DFT (PBEsol) gives Sn incorporated on the As sublattice in Al$_6$AsN$_3$P$_2$ in Pm (1 of 4 replaced) an average DOS within approximately ±0.4 eV of the Fermi level of 0.083 states/eV per atom.
r²SCAN+D3(BJ) predicts that Ba$_4$In$_2$O in P2$_1$/m has an average DOS within approximately ±0.4 eV of the Fermi level of 0.724 states/eV per atom.
r2SCAN meta-GGA predicts that vanadium incorporated on the Si sublattice in A15 trimolybdenum silicide in Pm-3n (1 of 8 replaced) has an average DOS within approximately ±0.4 eV of the Fermi level of 0.546 states/eV per atom.
DFT (PBEsol) gives Zr incorporated on the Ti sublattice (14-fold site) in MnRh$_2$Ti$_3$ in P4/mmm (1 of 12 replaced) an average DOS within approximately ±0.4 eV of the Fermi level of 0.774 states/eV per atom.
DFT (PBEsol) predicts that Ba2AlTe4 in P21/m (remark: doubtful) has an average DOS within approximately ±0.4 eV of the Fermi level of 0.029 states/eV per atom.
vdW-DF2 gives Ga substituting for Zn in BaLaZn2Si2 in P-3m1 (1 in 8) an average DOS within approximately ±0.4 eV of the Fermi level of 0.511 states/eV per atom.
SCAN predicts that a neutral Ti-site vacancy (site 4 of 5) in Al$_{11}$Ti$_5$ in P4mm (cell size N$_{atoms}$ = 32) has an average DOS within approximately ±0.4 eV of the Fermi level of 0.428 states/eV per atom.
DFT (PBEsol) gives Al$_4$As$_4$GaInN$_2$ in Cm an average DOS within approximately ±0.4 eV of the Fermi level of 0.150 states/eV per atom.
BEEF-vdW predicts that a neutral Se vacancy (site 2 of 2) in La6PtSe3S2 in P-1 (36-atom cell) has an average DOS within approximately ±0.4 eV of the Fermi level of 0.783 states/eV per atom.
HSE06 hybrid DFT predicts that a neutral Nb-site vacancy (next to 4 Nb and 4 Ru) in Nb$_3$Ru in P4/mmm (cell size N$_{atoms}$ = 32) has an average DOS within approximately ±0.4 eV of the Fermi level of 0.584 states/eV per atom.
r²SCAN+rVV10 predicts that Cr incorporated on the Fe sublattice in CsCl-type iron monoaluminide (1 of 16 replaced) (remark: doubtful) has an average DOS within approximately ±0.4 eV of the Fermi level of 0.618 states/eV per atom, a spin polarization near the Fermi level of -47.15 %, a net magnetic moment of the simulation cell (spin only) of 26.6 Bohr magnetons and a highest spin magnetic moment among all atomic sites of 3.141 Bohr magnetons.
DFT (PBEsol) gives Hf incorporated on the Zr sublattice (site 4 of 4) in Te$_6$Zr$_5$ in P-3m1 (1 of 15 replaced) an average DOS within approximately ±0.4 eV of the Fermi level of 0.585 states/eV per atom.
WC predicts that SSiY$_2$ in I4$_1$/amd has an average DOS within approximately ±0.4 eV of the Fermi level of 0.288 states/eV per atom.
DFT-LDA predicts that neutral interstitial O in C$_3$OSc$_8$Se$_3$ in R-3m (cell size N$_{atoms}$ = 30) has an average DOS within approximately ±0.4 eV of the Fermi level of 0.345 states/eV per atom.
r²SCAN+SOC gives C$_3$MoSiTi in P3m1 an average DOS within approximately ±0.4 eV of the Fermi level of 0.230 states/eV per atom.
DFT (PBEsol) predicts that Ag$_5$PdSn$_2$ in P3m1 has an average DOS within approximately ±0.4 eV of the Fermi level of 0.333 states/eV per atom.
HSE12 gives neutral B in an interstitial position in Al$_3$Zn$_2$ in P-3m1 (cell size N$_{atoms}$ = 35) an average DOS within approximately ±0.4 eV of the Fermi level of 0.270 states/eV per atom.
r²SCAN+rVV10 gives MoCo4 in C2/m an average DOS within approximately ±0.4 eV of the Fermi level of 0.852 states/eV per atom, a spin polarization near the Fermi level of -61.19 % and a highest spin magnetic moment among all atomic sites of 1.566 Bohr magnetons.
DFT (PBEsol) gives Ge2Si5C in Amm2 an average DOS within approximately ±0.4 eV of the Fermi level of 0.121 states/eV per atom.
HSE06+D3(BJ) predicts that AuSb$_4$Te$_7$ in P-3m1 has an average DOS within approximately ±0.4 eV of the Fermi level of 0.267 states/eV per atom.
vdW-DF2 predicts that Mn$_3$Ti in P3m1 has an average DOS within approximately ±0.4 eV of the Fermi level of 1.357 states/eV per atom, a spin polarization near the Fermi level of -1.19 % and a highest spin magnetic moment among all atomic sites of 2.385 Bohr magnetons.
HSE06 hybrid DFT gives a neutral Si-site vacancy (4-fold site) in GaLa$_2$Ni$_4$Si$_3$ in P-4m2 (cell size N$_{atoms}$ = 30) an average DOS within approximately ±0.4 eV of the Fermi level of 0.562 states/eV per atom.
HSE06 hybrid DFT predicts that Bi incorporated on the As sublattice in AsCoCu in P4/nmm (1 of 8 replaced) has an average DOS within approximately ±0.4 eV of the Fermi level of 0.231 states/eV per atom, a spin polarization near the Fermi level of 25.40 %, a net magnetic moment of the simulation cell (spin only) of 13.16 Bohr magnetons and a highest spin magnetic moment among all atomic sites of 1.851 Bohr magnetons.
LDA+SOC gives As$_4$AuBa$_2$Cu$_3$ in P-4m2 an average DOS within approximately ±0.4 eV of the Fermi level of 0.381 states/eV per atom.
WC predicts that In$_4$Mo$_2$Sc in I4/mmm has an average DOS within approximately ±0.4 eV of the Fermi level of 0.615 states/eV per atom.
r²SCAN+D3(BJ) gives a neutral Ag-site vacancy in Ag$_2$F$_8$RhSr in P2/m (cell size N$_{atoms}$ = 36) an average DOS within approximately ±0.4 eV of the Fermi level of 0.389 states/eV per atom, a spin polarization near the Fermi level of -54.07 %, a net magnetic moment of the simulation cell (spin only) of 2 Bohr magnetons and a highest spin magnetic moment among all atomic sites of 0.540 Bohr magnetons.
DFT (PBEsol) predicts that a neutral As-site vacancy in AsHfRh in Pnma (cell size N$_{atoms}$ = 24) has an average DOS within approximately ±0.4 eV of the Fermi level of 0.428 states/eV per atom.
HSE06 hybrid DFT gives In in I4/mmm an average DOS within approximately ±0.4 eV of the Fermi level of 0.417 states/eV per atom.
DFT-LDA gives Pd substituting for Pt in Pt2NiGa in P4/mmm (1 in 16) an average DOS within approximately ±0.4 eV of the Fermi level of 0.876 states/eV per atom, a net magnetic moment of the simulation cell (spin only) of 0.000 Bohr magnetons and a highest spin magnetic moment among all atomic sites of 0.000 Bohr magnetons.
AM05 gives neutral Sc on the Pt site in AlPtSc in Pnma (cell size N$_{atoms}$ = 24) an average DOS within approximately ±0.4 eV of the Fermi level of 0.619 states/eV per atom.
HSE06 hybrid DFT predicts that a neutral Cu-site vacancy in Cu$_3$IrRh$_3$ in P6$_3$/m (cell size N$_{atoms}$ = 28) has an average DOS within approximately ±0.4 eV of the Fermi level of 0.701 states/eV per atom.
DFT (PBEsol) gives Ga incorporated on the Al sublattice in Al$_2$Pd$_5$Y in Fmmm (1 of 8 replaced) (remark: doubtful) an average DOS within approximately ±0.4 eV of the Fermi level of 0.262 states/eV per atom.